First-principles data

DFT (r2SCAN) predicts that TiNiSi4 [P4/mmm] has an enthalpy of formation of -0.4 eV/atom.
DFT (PBE) gives AlCu (110) [P4/mmm] (t_film = 9.8 Å) a workfunction of 4.4 eV.
RPBE predicts that PbSn4Te5 (110) [I4/mmm] (t_film = 12.9 Å) has an electron affinity χ of 3.4 eV.
hybrid DFT (HSE06) gives ReSTe (001) [F-43m] (t_film = 10.2 Å) a calculated band-gap energy of 0.0 eV.